Computed values

| Formula | Space group | Case | Functional | Remark | Result |
|---|---|---|---|---|---|
| CoAl₇MoRu₂ | Cm, monoclinic | - | PET-OMat-S (machine-learned potential) | - | volume 14.2 Å3/atom |
| D019 InNi₃ | - | - | AM05 | - | volume 12.5 Å3/atom |
| KOsAlH6 | P312 | - | HSE | doubtful | orientationally averaged effective hole mass (harmonic average) 5.950 m₀ |
| NaLi3Au4Br8 | R-3m | +2.4% biaxial strain in the (0001) plane, other dimensions held | PET-MAD-S 1.6 (machine-learned potential) | - | total energy per atom referenced to zero strain 2.671 meV atom⁻¹; mean in-plane normal stress in the tension-positive convention 0.606 GPa |
| FeLuSi | P-62m, hexagonal | - | r²SCAN | doubtful | volume 17.1 Å3/atom |
| NiPt₂Zr₃Ge₃ | P3m1, trigonal | keeping the Ti₃Pt₂NiGe₃ lattice | GGA-PBEsol | - | orientationally averaged effective hole mass (harmonic average) 0.802 m₀ |
| ZnCuCoTi | F-43m, cubic | - | GAM | doubtful | formation energy from the elements -0.06 eV atom⁻¹ |
| C₄H₈N₂O₂Te | P-1, triclinic | - | HISS+SOC | - | calculated Eg (direct) 3.333 eV |
| MnRuFeAl | F-43m | - | MACE-MPA-0 (machine-learned potential) | not the ground state; without LO-TO splitting | top zone-centre optical mode 334 cm⁻¹ |
| TaRbBr₆ | R-3m, rhombohedral | - | HSE | - | calculated electronic band gap 2.92 eV |
| HgZn4S3Se2 | Imm2 | - | r²SCAN | - | average electron effective mass 0.14 m₀ |
| Co₃Ge₂ | R-3m, rhombohedral | - | v2-sregTM | - | magnetization M 0.27 Bohr magnetons per atom |
| ZnCu₂GeSTe₃ | Cm, monoclinic | - | EV93 | - | calculated electronic band gap 0.00 eV |
| Co₂IrZr₃ | P-3m1, trigonal | - | SevenNet-l3i5 (machine-learned potential) | not the ground state | formation energy from the elements -0.49 eV atom⁻¹ |
| In₂Ba₂O₅ | C2/m, monoclinic | - | MACE-MPA-0 (machine-learned potential) | without LO-TO splitting | top zone-centre optical mode 520 cm⁻¹ |
| Sc4TaP5 | Immm | - | GGA-PBEsol | - | volume 17.4 Å3/atom |